DFT results

Compound	Symmetry	System	Theory	Remark	Result
tetragonal PbTiO3	P4mm	Rh on Ti's site, in the growth that favours it most, with chemical potentials relative to the elements of -0.62 eV for Rh and -7.84 eV for Ti	r2SCAN with HSE06 band edges	a lower state may be missing; not checked against measurements	defect formation energy ΔHD,q (q = -2, EF = EV) 4.55 eV; defect formation energy ΔHD,q (q = -3, EF = EV) 7.36 eV
zirconium disilicide	Cmcm	Ir diffusing by the vacancy mechanism, on Si's site, paired with a Si vacancy, axes c < a < b	r2SCAN	not checked against measurements; activation energies built on it missed their lab check	migration energy along [001] 1.47 eV; upper estimate of the hopping barrier for two-dimensional migration within the (010) plane 1.58 eV; upper bound on the 3D migration barrier 1.73 eV; E_saddle,max (solute hops) − E_min (solute–vacancy pair) 1.47 eV
aqueous reaction with reactants SiHF2(SiH3) and S(O)2(OH)(OOH) and products SiHF2(OSiH3) and H2SO4	-	non-ionized species at 1 mol·L⁻¹ in pure water, solvent not modeled explicitly	ωB97M-V/C-PCM//B3LYP-D4	checked against only a few measurements	free energy of reaction ΔGr (T = 25 °C) -575.9 kJ/mol
amorphous SiOₓ (x = 1.75) containing one interstitial Ni atom	-	EF = E_CBM − Eg/2	PBEsol on r2SCAN geometries	not checked against measurements; the glass is a bond-switching model	lowest-energy charge state 0.00 e
a-InGaZnO (In:Ga:Zn = 2:2:1)	-	O atom (neighbours Ga at 1.89 Å (which has 4 O), Zn at 2.00 Å (4 O), Ga at 2.03 Å (5 O), In at 2.24 Å (6 O)), non-defective cell, melt-quench realization 7, spectrum broadened by 1 eV, photon energies calibrated using the experimental ZnO peak	LAK with a full core hole on r2SCAN geometries	not checked against measurements; a learned potential made the glass	σ_peak (O K-edge absorption, 1st of 3 peaks) 1.22 Mb; X-ray absorption cross-section σ at the 2nd of 3 O K-edge peaks 0.75 Mb; absolute height of the 3rd of 3 oxygen K-edge absorption peaks 0.45 Mb
isolated Fe adatom on Ru(0001) at an A step (square microfacet)	-	-	r2SCAN+rVV10	the slab's magnetism may be an artefact	adsorption energy difference between the foot of the step and the terrace (step minus terrace, negative if the step is favored) -0.956 eV
alpha-quartz silica	P3_221	O–S defect pair (O(i)–S(O)), charge +1, spin 1/2, about C1 symmetry, nucleus: Si with 3 O at 1.57 to 1.59 Å and 1 S at 2.17 Å, 2.17 Å from the atom with the most spin	HSE06	the isotropic part lacks core polarization	weakest principal silicon-29 hyperfine coupling 17.0 MHz; ²⁹Si A-tensor principal component of second-largest magnitude 17.4 MHz; largest-magnitude principal component of A(²⁹Si) 18.6 MHz
F⁻ cleavage of the Si-O bond in Si(CH2Cl)(CH3)2-OSiH3 in aqueous solution, a cluster representing a silylated oxide or low-k film	-	associative pathway, 3 additional explicit waters, etchant concentration 1 mol/L	ωB97M-V/C-PCM//B3LYP-D4	this method missed its lab check	largest free energy barrier at 25 °C measured from the reactants or any preceding minimum 79.0 kJ/mol; log10(k_Eyring/s⁻¹) per bond at 25 °C with 1 mol/L etchant -1.1
a-InGaZnO (In:Ga:Zn = 4:1:1)	-	O atom (bonded to 4 In; 3.30 Å from the defect) at an O vacancy holding one H (charge -1; as H on metal; the missing O was bonded to 4 In; nearest metals In at 1.9 Å, In at 1.9 Å, In at 2.2 Å, In at 2.7 Å and In at 3.9 Å)	r2SCAN	such values missed their lab check; a learned potential made the glass; it may ionize in a larger cell; metals trap two of the electrons, and in HSE06 such forms are almost never as stable as charge +1	¹⁷O QCC (C_Q) 2.14 MHz; EFG tensor asymmetry 0.40
aqueous cleavage of the Si-O bond of Si(OH)2-O in the ring Si(OH)2O(SiH2O)3 (a cluster model of SiO2) by HF with HCl	-	extra explicit H2O: 3, etchant: 1 mol/L, preassociated, mechanism: associative	LC-ωPBE-D3(BJ)/SMD//B3LYP-D4	this method missed its lab check	G(reactant complex) − G(separated reactants) at 25 °C 21.8 kJ/mol; ΔG_TS1 vs. isolated reactants (Si–F bond making plus 3 H transfers, T = 25 °C) 58.4 kJ/mol; ΔG of the first intermediate (adduct) vs. separated reactants at 25 °C 22.7 kJ/mol; Gibbs free energy change from the isolated reactants to the second transition state (hydrogen transfer) at 25 °C 55.5 kJ/mol; Gibbs free energy change from the separated reactants to the second intermediate, an adduct, at 25 °C 45.0 kJ/mol; Gibbs free energy change for forming the third intermediate (adduct) from the isolated reactants at 25 °C 44.4 kJ/mol
a-InGaZnO (In:Ga:Zn = 2:1:2)	-	In atom (with a share of the trapped electrons; neighbours O at 2.03, 2.16 and 2.19 Å; nearest metal Zn at 2.69 Å; 1.64 Å from the defect) at an O vacancy with one H 3.5 Å away (charge -1; as H on metal; the missing O was bonded to 2 In and 1 Zn; the metals nearest to the vacant site are In at 1.6 Å, Zn at 1.7 Å, Zn at 1.8 Å, In at 3.6 Å and Zn at 4.0 Å)	LAK ΔSCF on r2SCAN geometries	not checked against measurements; a learned potential made the glass; metals trap two of the electrons, and in HSE06 such forms are almost never as stable as charge +1; without the cell's charged background, about 0.2 eV higher per unit of positive charge	ΔEB(In 3d) with respect to the pristine-film In average 0.04 eV
HZO	Pc	La–C defect pair (La(Zr)–C(O)), polar orthorhombic phase, alternating Hf/Zr (001) layers, charge state -1, O site coordinated by 2 Hf (2.13–2.25 Å) and 2 Zr (2.13–2.26 Å)	r2SCAN	such values missed their lab check	initial-state ΔEB(O 1s), defective minus perfect crystal, for a single atom 2.4 Å from the defect centre (lower signed value of 2 site types there) -0.33 eV; initial-state ΔEB(O 1s) w.r.t. perfect crystal (one atom at r = 2.4 Å from defect center, higher-valued of 2 site types at this r) -0.24 eV; ΔEB(O 1s) w.r.t. perfect bulk (initial-state approx., 1 atom, 2.7 Å from defect center) 0.07 eV; initial-state ΔEB(O 1s), defective minus perfect crystal, for a single atom 2.8 Å from the defect centre (lower signed value of 2 site types there) -0.39 eV; initial-state ΔEB(O 1s) w.r.t. perfect crystal (one atom at r = 2.8 Å from defect center, higher-valued of 2 site types at this r) 1.40 eV; ΔEB(O 1s) w.r.t. perfect bulk (initial-state approx., 1 atom, 3.0 Å from defect center) -0.47 eV